crystal; symmetry; theory; remark; result
Fe2 Mg1 O6 Pd1; R3; r2SCAN+U and HSE06; signs depend on the cell's orientation; "d11 -1.3 pC/N; d14 -0.3 pC/N; d15 0.3 pC/N; d22 0.1 pC/N; d31 -1.2 pC/N; d33 2.2 pC/N"
half-Heusler TiNiGe; F-43m; r2SCAN meta-GGA; signs depend on the cell's orientation; d14 -1.1 pC/N